Task: estimate the DFT-r2SCAN result for Fr2KYI6 [Fm-3m] (on the lattice of Fr2KYBr6) (remark: without LO-TO splitting).
Answer: highest optical phonon frequency at Γ 239 cm⁻¹

Q: What does DFT-r2SCAN give for La4Ga2Al [R-3m]?
A: The crystallographic density Dx is 5.783 g/cm^3, the nearest-neighbor distance averaged over all atoms is 3.169 Å, the cell length a is 5.283 Å, the cell parameter along the c axis is 25.73 Å and the mean radius of the first coordination shell around the lanthanum site is 3.388 Å.

Task: estimate the LAK result for YRhAu2 [P4/mmm].
Answer: atomic volume 19.4 Å^3/atom

Q: What does DFT-PBEsol give for TaPt2Ag [I4/mmm]?
A: The DOS near EF (about ±0.2 eV) is 0.487 states/eV per atom, the mean carrier speed at the Fermi energy is 3.026 10⁵ m/s, the GH is 95.13 GPa, the Hill Young's modulus EH is 253.4 GPa, the elastic modulus C11 is 315.6 GPa and the elastic modulus C12 is 220.6 GPa.